DFT results

r²SCAN+rVV10 with HSE06 band edges gives CdI2 on MoO3 (remark: unreliable, as it has next to no gap; this method failed a lab check: barrier for holes) a band offset VBM(MoO<sub>3</sub>) − VBM(CdI<sub>2</sub>) of -2.56 eV.